| crystal | symmetry | system | theory | remark | isotropic hyperfine coupling constant a_iso of ⁴³Ca [MHz] | anisotropic ⁴³Ca hyperfine constant b (A∥ = a + 2b) [MHz] |
|---|---|---|---|---|---|---|
| baddeleyite (zirconium oxide) | - | substitutional Ca impurity at the Zr site adjacent to a substitutional C impurity at the O site, charge -1, spin 1/2, on the O site with 3 Zr at a mean 2.09 Å, about C1 symmetry, nucleus: Ca with 6 O at 2.21 to 2.42 Å, part of the defect, 2.99 Å from the atom with the most spin | r2SCAN on HSE06 geometries | the isotropic part lacks core polarization | 0.87 | -0.06 |
| monoclinic HfO2 | P21/c | Ca on Hf's site, charge -1, spin 1/2, about C1 symmetry, nucleus: Ca with 7 O at 2.20 to 2.41 Å, part of the defect, 2.28 Å from the atom with the most spin | DD-PBE0 on HSE06 geometries | this charge is never the stable one; the isotropic part lacks core polarization | 2.01 | -0.28 |
| beta-gallia | C2/m | O vacancy adjacent to a substitutional Ca impurity at the Ga site, charge +3, spin 1, on the Ga site with 4 O at a mean 1.84 Å and the O site with 3 Ga at a mean 1.91 Å, about C1 symmetry, nucleus: Ca with 5 O at 2.09 to 2.50 Å, part of the defect, 2.37 Å from the atom with the most spin | r2SCAN on HSE06 geometries | the isotropic part lacks core polarization | 3.04 | 0.07 |